{"compound": "Al-incorporated HfO2/SiO2 on Si(001)", "system": "Si atom (bonded to 3 Si at 2.35 to 2.37 Å; 0.0 Å from the defect's centre; 0.4 Å into the Si from the Si/SiO2 interface at the channel's lower face) at a Si dangling bond (backed by three Si) (charge -1; 0.4 Å into the Si from the Si/SiO2 interface at the channel's lower face) in a stack", "method": "r2SCAN ΔSCF on HSE06 geometries", "remark": "atoms' shifts narrowly missed their lab check; one small model of the interface; the frozen core made Si's shifts 12% too large in test molecules", "core-level Si 2p binding-energy shift (relative to the same atom without the defect) [eV]": -1.44}
{"compound": "heavily molybdenum-doped β-Ga2O3 (C2/m) with dopants occupying 4.17% of the gallium sites (1.6×10²¹ atoms/cm³)", "system": "charge-neutral periodic doping, site bonded to 6 oxygen atoms, cell fixed to the undoped r2SCAN lattice, no spin-orbit interaction", "method": "HSE06 on r2SCAN geometries", "remark": "not checked against measurements", "band velocity relative to the undoped band's (corrected for the array's band folding, conduction band, at the level that one electron per dopant would reach)": 0.98, "spectral weight kept by the unfolded band (conduction band, at the level that one electron per dopant would reach) [%]": 97, "share of the band on Mo (conduction band, at the level that one electron per dopant would reach) [%]": 0.6, "share of the band on the replaced atom before doping (conduction band, at the level that one electron per dopant would reach) [%]": 2.1}
{"compound": "surface step CH2C* + O* → CHC* + OH* on the (10-11) face of ruthenium", "method": "rev-vdW-DF2", "C-H distance in the transition state (breaking bond) [Å]": 1.33, "H-O distance in the transition state (forming bond) [Å]": 1.38, "magnitude of the transition state's imaginary frequency (rigid slab) [cm-1]": 1353, "net Bader charge on the adsorbate in the transition state [e]": -1.36, "zero-point correction to the forward barrier [eV]": -0.17}
{"compound": "CH3C(CH2)OH on Co/Si-terminated CoSi2(110)", "method": "rev-vdW-DF2", "remark": "this method missed its lab check", "adsorption energy (negative if bound) [eV]": -1.28, "formation energy (against CH4(g), H2O(g) and H2(g)) [eV]": 2.07}
{"compound": "the gas-phase dissociation ZrCl3(OMe) → ZrCl3 + OCH3", "method": "PBE0-D3(BJ)//ωB97X-D3(BJ)", "remark": "not checked against measurements", "bond dissociation energy at 0 K [eV]": 4.82}
{"compound": "gas-phase dissociative ionization e⁻ + Si(nPr)F3 → SiF3 + nPr⁺ (rearranged) + 2 e⁻", "method": "r2SCAN-D4//ωB97X-D3(BJ)", "remark": "not checked against measurements", "thermochemical threshold energy at 0 K [eV]": 11.11}
{"compound": "SiMe3Cl adsorbed on W(110), with half a layer of O in threefold hollows (2×1)", "system": "adsorbed as the whole molecule, 0.88 per square nanometre", "method": "rev-vdW-DF2", "remark": "at best metastable, as a reacted form is lower in r2SCAN+rVV10", "shortest bond from adsorbate Cl to surface W [Å]": 2.91}
{"compound": "amorphous indium gallium oxide (In:Ga = 1:2 in atomic ratio) with interstitial oxygen", "system": "at a site where it rests at charge 0 as a peroxide ion, with O bonded to Ga at 1.95 Å, In at 2.31 Å, In at 2.54 Å, and O bonded to In at 2.19 Å, In at 2.22 Å, In at 2.49 Å", "method": "HSE06 (relaxed in HSE06)", "remark": "a learned potential made the glass; not checked against measurements, and a related check on crystals missed; one site in one model", "effective correlation energy U [eV]": 0.12}
{"compound": "an isolated pair of neutral Cu and Ag atoms", "system": "lowest electronic state found, spin-unrestricted", "method": "scalar-relativistic r2SCAN", "expectation value of S² (1.3 Å apart)": 0.00, "expectation value of S² (1.4 Å apart)": 0.00, "expectation value of S² (1.5 Å apart)": 0.00, "expectation value of S² (1.6 Å apart)": 0.00, "expectation value of S² (1.8 Å apart)": 0.00, "expectation value of S² (2 Å apart)": 0.00}
{"compound": "[Ni(C2H6NO)(H2O)4]+ in aqueous media", "system": "octahedral, triplet, ligand bound by 1 alcohol O and 1 amine N; ligand, in any protonation state: ethanolamine", "method": "ωB97M-V/SMD//B3LYP-D4 with no outer waters", "HOMO energy [eV]": -8.804, "LUMO energy (may be a diffuse state) [eV]": 0.544, "continuum solvation energy [kJ/mol]": -336.6, "dipole moment (about the center of mass) [D]": 9.42}
{"compound": "adsorbed SiH2Cl2 on hydroxylated anatase-TiO2(001), 4.7 terminal OH/nm²", "system": "adsorbed as the whole molecule, 0.78 per square nanometre", "method": "r2SCAN+rVV10", "remark": "partly dissociated, with a bond stretched by over 18%; the real surface's reconstruction is left out", "shortest bond from adsorbate Cl to surface Ti [Å]": 2.43, "shortest bond from adsorbate H to surface Ti [Å]": 2.11, "shortest bond from adsorbate Si to surface O [Å]": 1.65, "shortest hydrogen bond (O-H···Cl, from the surface's H to the acceptor) [Å]": 2.50, "largest change in Si-Cl bond length on adsorption [Å]": 0.471, "largest change in Si-H bond length on adsorption [Å]": 0.070}
{"compound": "hole-induced peroxide defect (self-trapped holes, net charge +2) in amorphous InGaZnO4 generated by melt quenching at 3 K/ps", "system": "on atoms within a few Å of an O site at the top of the valence band, originally bonded to Ga at 1.84 Å, Ga at 1.90 Å, Zn at 1.97 Å, In at 2.22 Å", "method": "DD-PBE0", "remark": "a learned potential made the glass; not checked against measurements, and a related check on crystals missed; one site in one model", "transition level below conduction band (+2/0) [eV]": 2.15, "transition level above valence band (+2/0) [eV]": 1.44}
{"compound": "amorphous In-Ga-Zn oxide (In:Ga:Zn = 1:1:2)", "system": "hydroxyl's O at interstitial H (charge +1)", "method": "LAK with a full core hole on r2SCAN geometries", "remark": "such values missed their lab check; a learned potential made the glass; some sites include a lasting rearrangement of the glass", "shift of the onset of the O K-edge absorption (relative to the same atom without the defect, mean over the 3 sites where it's bonded to 1 Ga and 1 Zn) [eV]": 1.81, "shift of the onset of the O K-edge absorption (relative to the same atom without the defect, mean over the 4 sites where it's bonded to 2 In and 1 Zn) [eV]": 1.93, "shift of the onset of the O K-edge absorption (relative to the same atom without the defect, mean over the 3 sites where it's bonded to 1 In and 2 Zn) [eV]": 1.99, "shift of the centroid of the O K-edge absorption (relative to the same atom without the defect, mean over 16 sites) [eV]": 0.91, "shift of the centroid of the O K-edge absorption (relative to the same atom without the defect, lowest of 16 sites) [eV]": 0.33, "shift of the centroid of the O K-edge absorption (relative to the same atom without the defect, highest of 16 sites) [eV]": 1.25}
{"compound": "initially clean Si(100)-p(2×2) with buckled dimers after adsorption of 0.8 HCl molecules per nm²", "system": "reaction HCl(g) → HCl(surface, split or whole), 1.18 nm² supercell", "method": "r2SCAN+rVV10", "remark": "this method missed its lab check on metals", "mean reaction energy (from zero up to this coverage) [eV]": -2.93}
{"compound": "porous organosilicate glass (SiCOH) with two methyl groups to three Si (modelled as Si27C18O45H54)", "system": "one Cl2 molecule, at one cell's lowest site, centred 3.2 Å from the nearest atom of the undisturbed glass, closest contact Cl to H 2.79 Å, at rest", "method": "r2SCAN+rVV10", "remark": "the glass is a bond-switching model; for the intact gas, which may also react with the glass", "harmonic wavenumber of the guest with the glass held still (highest mode) [cm-1]": 540, "harmonic wavenumber of the guest with the glass held still (2nd highest mode) [cm-1]": 80, "harmonic wavenumber of the guest with the glass held still (3rd highest mode) [cm-1]": 70, "harmonic wavenumber of the guest with the glass held still (4th highest mode) [cm-1]": 50, "harmonic wavenumber of the guest with the glass held still (5th highest mode) [cm-1]": 40, "harmonic wavenumber of the guest with the glass held still (6th highest mode) [cm-1]": 40}
{"compound": "3R-MoS2", "system": "As-for-Mo substitution", "method": "DD-RSH-CAM", "remark": "a charge may not be stable; this method missed its lab check", "lowest stable charge [e]": -2}
{"compound": "gas-phase reaction MoO2Br2 + cyclo[OSiH2OSiH2OSiH2] → MoO2(OSiH2OSiH2OSiH2Br)Br", "system": "second reactant: a molecular model of a siloxane ring of three Si; surface modeled: silica", "method": "ωB97X-D3(BJ)", "Mo-Br distance (broken bond, in the product) [Å]": 3.48, "Mo-Br Mayer bond order (broken bond, in the product)": 0.12, "Mo-O distance (new bond in the product) [Å]": 1.85, "Mo-O Mayer bond order (new bond in the product)": 0.88, "Si-Br distance (new bond in the product) [Å]": 2.23, "Si-Br Mayer bond order (new bond in the product)": 1.05}
{"compound": "initially bare AlN(10-10), after adsorbing 4.3 F per nm²", "system": "0.93 nm² cell", "method": "HSE06//r2SCAN+rVV10", "remark": "a rebuilt layer, which a real surface needn't reach", "highest occupied level of the slab's upper half (relative to vacuum) [eV]": -5.94, "lowest unoccupied level of the slab's upper half (relative to vacuum) [eV]": -3.63}
{"compound": "a-In–Ga–Zn–O with cation ratio In:Ga:Zn = 4:1:1", "system": "O atom (bonded to 2 In and 1 Ga at 1.83 to 2.17 Å), quenched sample no. 4, free of defects", "method": "r2SCAN with semicore states", "remark": "such values missed their lab check; a learned potential made the glass", "quadrupole coupling C_Q of ¹⁷O [MHz]": 4.78}
{"compound": "dissociation step *CHOH → *CH + *OH on the (211) facet of Rh", "method": "RPBE//rev-vdW-DF2", "remark": "not checked against measurements", "reaction energy (each species adsorbed separately) [eV]": -0.57}
{"compound": "titanium silicide (TiSi2)", "space_group": "No. 70", "system": "freestanding 1.85-nm-thick (010)-oriented thin film, a < b < c setting, 27 atomic planes, Si-terminated top and bottom, as-cut spacing of 0.72 Å to the next Ti plane, 300 K, I ∥ [10-1]", "method": "PBEsol on rescaled r2SCAN geometries", "remark": "not checked against measurements", "ballistic conductance per width (Fermi level shifted by -0.2 eV) [G₀/nm]": 10.9, "ballistic conductance per width (Fermi level shifted by -0.1 eV) [G₀/nm]": 10.9, "ballistic conductance per width (Fermi level shifted by +0.1 eV) [G₀/nm]": 9.78, "ballistic conductance per width (Fermi level shifted by +0.2 eV) [G₀/nm]": 9.46}
{"compound": "F⁻ + PbF2⁺ ion-pair channel of gas-phase PbF3 under electron impact", "method": "CCSD(T)//ωB97X-D3(BJ)", "remark": "not checked against measurements", "thermochemical threshold energy at 0 K [eV]": 9.56}
{"compound": "the reaction AlH3* → AlH2* + H* on Ni(111)", "method": "rev-vdW-DF2", "remark": "this method missed its lab check; a reactant or product has no intact minimum; further bonds break past the saddle", "activation barrier from the adsorbed reactant [eV]": 0.04, "energy of the transition state relative to the gas-phase reactant [eV]": -2.45}
{"compound": "the gas-phase reaction Pd(acac)2 → Pd(acac) + acac", "system": "acac: acetylacetonato", "method": "r2SCAN-D4//PBE0-D3(BJ)", "remark": "not checked against measurements", "bond dissociation enthalpy at 298 K [kJ/mol]": 368.1}
{"compound": "polar orthorhombic (Pca21) ZrO2 with Ba on 3.12% of the cation sites and compensating vacancies on 1.56% of the O sites", "system": "clamped to the polar phase's (001) plane at +1% biaxial strain, in its own lowest orientation, one quasi-random Zr31BaO63 cell", "method": "GGA-PBEsol", "remark": "not checked against measurements", "energy relative to the polar Pca21 film [meV per formula unit]": -5.1}
{"compound": "gaseous NiCl2(py)", "system": "name: dichloro(pyridine)nickel", "method": "PBE0-D3(BJ)//ωB97X-D3(BJ)", "remark": "not checked against measurements", "vertical ionization energy [eV]": 9.50, "vertical electron affinity [eV]": 1.80, "adiabatic electron affinity [eV]": 1.88, "anion vertical detachment energy [eV]": 2.02}
{"compound": "gas-phase reaction AlH2(acac) → AlH(CH3C(O)CHC(CH2)O) + H2", "system": "acac: acetylacetonate", "method": "optB88-vdW//PBE0-D3(BJ)", "remark": "the same calculation in ωB97M-V missed its lab check on main-group barriers", "activation enthalpy at 298 K (one step) [kJ/mol]": 177.2}
{"compound": "loss of one F atom from adsorbed AlF2 to the Mo(321) surface, leaving AlF* and F*", "method": "harmonic transition-state theory on optB88-vdW//rev-vdW-DF2", "remark": "the same calculation in rev-vdW-DF2 missed its lab check on barriers", "log10 of the forward rate constant in s⁻¹ (200 °C)": 11.1, "log10 of the forward rate constant in s⁻¹ (300 °C)": 11.4, "log10 of the forward rate constant in s⁻¹ (400 °C)": 11.5, "log10 of the backward rate constant in s⁻¹ (300 °C, per site at unit coverages)": 9.0}
{"compound": "gaseous Sn(CF3)", "system": "name: (trifluoromethyl)tin", "method": "PBE0-D3(BJ)//ωB97X-D3(BJ)", "remark": "not checked against measurements", "vertical ionization energy [eV]": 7.80, "adiabatic ionization energy [eV]": 7.70, "vertical electron affinity [eV]": 1.61, "adiabatic electron affinity [eV]": 1.70, "anion vertical detachment energy [eV]": 1.77}
{"compound": "the gas-phase dissociation SbFCl2⁻ → SbCl2 + F⁻", "method": "ωB97M-V//ωB97X-D3(BJ)", "remark": "not checked against measurements", "dissociation energy at 0 K [eV]": 3.00}
{"compound": "6R-CaSi2", "method": "r2SCAN + Boltzmann transport", "remark": "this method missed its lab check", "electron mean free path at 295 K, as ρλ over the phonon-limited resistivity (along a) [nm]": 14.0, "electron mean free path at 295 K, as ρλ over the phonon-limited resistivity (along c) [nm]": 27.8, "current-weighted electron mean free path at 295 K (along a) [nm]": 16.1, "current-weighted electron mean free path at 295 K (along c) [nm]": 31.8}
{"compound": "Cu", "space_group": "No. 225", "system": "interstitial B paired with interstitial H, pair at 5.08 Å in a cell of 108 lattice sites, no bridging host atoms, 6 Cu in the first shell of B, 6 in that of H", "method": "PBEsol on rescaled r2SCAN geometries", "remark": "not checked against measurements; the lone B has another site of nearly the same energy", "binding energy (positive if they attract) [eV]": -0.003}